Simulation summary

* cubic Co7Ge6Ti4 (Im-3m), neutral Ti vacancy defect, calculated in a cell of 34 atoms: GGA-PBEsol average displacement of first-nearest-neighbor atoms away from the defect site -0.043 angstrom, largest displacement magnitude among host-lattice atoms 0.131 angstrom
* InTe (Fm-3m), neutral Te vacancy, 32-atom cell: GGA-PBEsol average displacement of first-nearest-neighbor atoms away from the defect site -0.272 angstrom, largest displacement magnitude among host-lattice atoms 1.387 angstrom